First-principles data

[CHGNet 0.3.0 (machine-learned potential)] vanadium gallium oxide VGaO₃ (space group No. 148) (remark: without LO-TO splitting): highest zone-center phonon frequency = 571 cm⁻¹
[DFT (LDA)] Cs₂SnCl₂I₂ (space group No. 139), biaxial ε_∥ = -0.8%, (100) plane (remark: without LO-TO splitting): highest zone-center phonon frequency = 137 cm⁻¹
[HSE06+D3(BJ)] InSbS₃ (space group No. 36), +2.4% uniaxial deformation along [010] (remark: without LO-TO splitting): highest zone-center phonon frequency = 335 cm⁻¹
[SevenNet-l3i5 (machine-learned potential)] ruthenium silicide RuSi (space group No. 62) (remark: without LO-TO splitting): highest zone-center phonon frequency = 407 cm⁻¹
[DFT-PBEsol] Zr-Nb-Al compound ZrNbAl₄ (space group No. 216), biaxial ε_∥ = +0.5%, (001) plane (remark: without LO-TO splitting): highest zone-center phonon frequency = 518 cm⁻¹
[PET-OMAD-S (machine-learned potential)] Ga₃AsSb₂ (space group No. 156) (remark: without LO-TO splitting): highest zone-center phonon frequency = 243 cm⁻¹
[DFT-PBEsol] strontium tin oxide Sr₆SnO₈ (space group No. 225) (remark: without LO-TO splitting): highest zone-center phonon frequency = 484 cm⁻¹
[rVV10] tin beryllium selenide SnBeSe₂ (space group No. 186) (remark: without LO-TO splitting): highest zone-center phonon frequency = 434 cm⁻¹
[DFT-r2SCAN] Ta2Co (space group I4/mcm), +1% biaxial strain in the (110) plane (remark: without LO-TO splitting): highest zone-center phonon frequency = 316 cm⁻¹
[PET-OMat-S (machine-learned potential)] ZrSi₂CGe₂ (space group No. 44) (remark: without LO-TO splitting): highest zone-center phonon frequency = 721 cm⁻¹
[GFN1-xTB (tight binding)] 4H hexagonal Ag (remark: without LO-TO splitting): highest zone-center phonon frequency = 165 cm⁻¹
[DFT-HSE06] Hf2VMo2 (space group R-3m) (remark: without LO-TO splitting): highest zone-center phonon frequency = 229 cm⁻¹
[PBEsol+D3(BJ)] Cs2SrF4 (space group I4/mmm), +1% biaxial strain in the (001) plane, other dimensions held (remark: without LO-TO splitting): highest zone-center phonon frequency = 407 cm⁻¹
[PET-MAD-S 1.6 (machine-learned potential)] magnesium mercury telluride Mg₃Hg₂Te₅ (space group No. 160) (remark: without LO-TO splitting): highest zone-center phonon frequency = 278 cm⁻¹
[DFT-r2SCAN] Sb3GaN4 (space group P3m1) (remark: without LO-TO splitting): highest zone-center phonon frequency = 715 cm⁻¹
[SevenNet-0 (machine-learned potential)] CaMgIn2 (space group Fm-3m) (remark: without LO-TO splitting): highest zone-center phonon frequency = 160 cm⁻¹
[DFT-HSE06] strontium iron iridium phosphide SrFeIrP₂ (space group No. 119) (remark: without LO-TO splitting): highest zone-center phonon frequency = 419 cm⁻¹
[DFT-PBEsol] sodium yttrium tungsten oxide NaYW₂O₈ (space group No. 82), in the unit cell of NaBiW₂O₈ (remark: without LO-TO splitting): highest zone-center phonon frequency = 896 cm⁻¹
[PET-OMAD-S (machine-learned potential)] BaCu4As2 (space group Cmmm), +2.4% biaxial strain in the (100) plane, other dimensions held (remark: without LO-TO splitting): highest zone-center phonon frequency = 250 cm⁻¹
[rVV10] zirconium platinum selenide Zr₃PtSe₈ (space group No. 164), at p = 6 GPa (remark: without LO-TO splitting): highest zone-center phonon frequency = 267 cm⁻¹
[optB88-vdW] HfPtS4 (space group P-3m1), +2% biaxial strain in the (0001) plane, other dimensions held (remark: without LO-TO splitting): highest zone-center phonon frequency = 321 cm⁻¹
[DFT-PBEsol] cadmium tin selenide Cd₅Sn₃Se₈ (space group No. 166), biaxial ε_∥ = +3%, (0001) plane (remark: without LO-TO splitting): highest zone-center phonon frequency = 147 cm⁻¹
[CHGNet 0.3.0 (machine-learned potential)] sodium silver aluminum sulfide NaAgAl₂S₄ (space group No. 82), (001)-plane biaxial strain: +2%, cell clamped out of plane (remark: without LO-TO splitting): highest zone-center phonon frequency = 309 cm⁻¹
[HSE12s] GaMoO₄F (space group No. 129) (remark: without LO-TO splitting): highest zone-center phonon frequency = 1060 cm⁻¹